Calculated properties

[MoF7]⁻ anion in water, capped octahedral, singlet
functional: ωB97M-V/SMD//B3LYP-D4 with no outer waters
lowest Mo–F bond order (Wiberg): 0.66
greatest Wiberg index W(Mo–F): 0.73